rhombohedral ZnScGaO4 (zinc scandium gallium oxide) in #160; at 0 K, r²SCAN+rVV10; largest clamped Pockels coefficient r 1.44 pm/V; largest clamped n³r 11.3 pm/V; clamped n³r over the permittivity along the field in the best direction 0.70 pm/V
monoclinic TmYO3 (thulium yttrium oxide) in #5; at 0 K, r²SCAN; largest clamped Pockels coefficient r 0.18 pm/V; largest clamped n³r over the permittivity along the field 0.10 pm/V; clamped n³r in the best direction 1.3 pm/V